Calculated properties

crystal	space group	method	result
lawsonite (CaAl₂Si₂O₇(OH)₂·H₂O)	Pnma, orthorhombic	DFT (r2SCAN)	electron DOS effective mass 0.46 m_0; effective density of states in the conduction band at 300 K 7.9e+18 cm⁻³; ΔE to next CB 0.80 eV; effective mass of a hole (m*_h) 2.9 m_0; m_dh* 3.8 m_0; effective DOS N_v (T = 300 K) 1.8e+20 cm⁻³
monoclinic Cr₂ScNa₃Te₆	C2/m, monoclinic	r2SCAN+rVV10	electron DOS effective mass 6.6 m_0; effective density of states in the conduction band at 300 K 4.3e+20 cm⁻³; spacing of the two lowest conduction bands in the spin channel of the CBM 0.00 eV; effective mass of a hole (m*_h) 0.61 m_0; m_dh* 1.4 m_0; effective DOS N_v (T = 300 K) 4e+19 cm⁻³